Formula; Case; Functional; Remark; Result
bcc Mo(110) / 7.1 F atoms per nm² / bcc W(110) junction; listed bottom to top, strain ≤ 0.3%, close-packed rows parallel; r²SCAN; an idealized interface; "⟨q_Bader⟩ of interlayer F -0.74 e; closest F-Mo approach 2.05 Å; closest F-W approach 2.06 Å"
the L12 Al3Sc(111) / 3.5 F atoms per nm² / L12 Al3Sc(111) junction; listed from the bottom up, close-packed rows parallel, the two leads aligned; r²SCAN; an idealized interface; "⟨q_Bader⟩ of interlayer F -0.93 e; closest F-Al approach 1.79 Å; closest F-Sc approach 2.08 Å"
Ir2Si-terminated MnP-type IrSi(101) / 7.3 F atoms per nm² / Ir2Si-terminated MnP-type IrSi(101) junction; from the lower lead upward, close-packed rows aligned, the leads mutually twinned; r²SCAN; "an idealized interface; a lower structure may exist"; "⟨q_Bader⟩ of interlayer F -0.88 e; closest F-Si approach 1.60 Å; closest F-Ir approach 2.48 Å"